Computed values

cubic CoFeV₆ (Pm-3, no. 200) by r2SCAN meta-GGA -> R at λ = 450 nm 64 %, R at λ = 550 nm 69 %, R at λ = 633 nm 69 %, R at λ = 650 nm 70 %
Sc3RhAg2 (Cmmm) by r2SCAN meta-GGA -> R at λ = 450 nm 31 %, R at λ = 550 nm 36 %, R at λ = 633 nm 49 %, R at λ = 650 nm 51 %
rhombohedral Cl₆Cu₂Sn (R3, no. 146) by r2SCAN+rVV10 shifted to the HSE06 gap -> calculated absorption edge offset above Eg 0.11 eV, photon energy hν at the 10 per micron onset of direct absorption 2.61 eV, direct contribution to the absorption coefficient at 589 nm 0.00 per μm, limiting efficiency of a 0.5-micrometre-thick solar cell based on the direct absorption spectrum 16.2 %
kukharenkoite-(La) (Ba₂C₃FLaO₉) by r2SCAN shifted to the HSE06 gap -> photon energy hν at the 1 per micron onset of direct absorption 6.95 eV, calculated absorption edge offset above Eg 0.35 eV, photon energy hν at the 10 per micron onset of direct absorption 8.09 eV, direct contribution to the absorption coefficient at 589 nm 0.00 per μm, limiting efficiency of a 0.5-micrometre-thick solar cell based on the direct absorption spectrum 0.0 %